Calculated properties

Calculations on interstitial H at the TiN(111)/4H-SiC(0001) interface (3.05×10¹⁴ cm⁻²) with r²SCAN (remark: the cell has a built-in field; an idealized interface; this method failed its lab check on Si and Ge) yield an electron Schottky barrier height of 1.33 eV and a Schottky barrier height to p-type material, φBp of 1.27 eV. Calculations on a Fe₃Ga contact on α-Ga₂O₃(0001) with r2SCAN with HSE06 band edges (remark: this method failed its lab check) yield an n-SBH of 1.57 eV and a p-SBH of 3.06 eV. With r2SCAN with HSE06 band edges, we obtain for V2B3 on β-Ga2O3(001) (remark: this method failed its lab check) an n-SBH of 0.22 eV and a p-SBH of 3.97 eV. Calculations on Pm-3m VRh3(100) on P4/nmm SrTiN2(001) with r2SCAN+rVV10 with HSE06 band edges (remark: this method failed a lab check: a barrier's change between two metals on one substrate) yield an n-SBH of -0.09 eV and a p-SBH of 2.00 eV. With r2SCAN with hybrid band edges, we obtain for the a-Si₀.₇Al₀.₃O₁.₈₅/4H-SiC interface (remark: a learned potential made the glass; this method failed a lab check: barrier for electrons) a conduction band offset (insulator relative to the semiconductor) of 2.415 eV. With r2SCAN with HSE06 band edges, we obtain for a TaNi₂ contact on Si(111) (remark: this method failed its lab check) an n-SBH of 0.53 eV and a p-SBH of 0.58 eV. With r2SCAN+rVV10 with HSE06 band edges, we obtain for Fm-3m HfN(100) on Fm-3m ThO2(110) (remark: this method failed a lab check: a barrier's change between two metals on one substrate) an n-SBH of 1.15 eV and a p-SBH of 4.88 eV. With r2SCAN+rVV10 with HSE06 band edges, we obtain for C49 ZrSi₂(010)/monoclinic HfO₂(101̄) (remark: this method failed a lab check: a barrier's change between two metals on one substrate) an n-SBH of 1.36 eV and a p-SBH of 4.30 eV. With r2SCAN+rVV10 with HSE06 band edges, we obtain for orthorhombic ZrSi(111)/rhombohedral RbSmSe₂(101̄4) (remark: this method failed a lab check: a barrier's change between two metals on one substrate; 4f levels left out) an n-SBH of 0.84 eV and a p-SBH of 1.67 eV. Calculations on CuPd(110) on MgO(001) (rock salt structure) with r2SCAN+rVV10 with HSE06 band edges yield an n-SBH of 3.74 eV. Calculations on a ScCu contact on GaN(0001̄) with r2SCAN with HSE06 band edges (remark: this method failed its lab check) yield an n-SBH of 0.32 eV and a p-SBH of 2.83 eV. Calculations on a GdB₂ contact on AlAs(001) with r2SCAN with HSE06 band edges (remark: this method failed its lab check; 4f levels left out) yield an n-SBH of 1.15 eV and a p-SBH of 0.85 eV. Calculations on Ti in place of Ni at the interface of NiSi(001) on Si(001) (1.12×10¹⁴ per cm²) with r²SCAN (remark: an idealized interface; this method failed its lab check) yield an electron Schottky barrier height of 0.61 eV and a Schottky barrier height to p-type material, φBp of 0.17 eV. Calculations on monoclinic Ta₂Se₃(101̄)/hexagonal CdS(101̄0) with r2SCAN+rVV10 with HSE06 band edges (remark: this method failed a lab check: a barrier's change between two metals on one substrate) yield an n-SBH of 0.56 eV and a p-SBH of 1.63 eV. With r2SCAN with HSE06 band edges, we obtain for a Ni₃Sn₄ contact on diamond(001) (remark: this method failed its lab check) an n-SBH of 4.65 eV and a p-SBH of 0.65 eV. Calculations on La(001) on La₂O₃(0001) with r2SCAN+rVV10 with HSE06 band edges yield an n-SBH of 0.79 eV.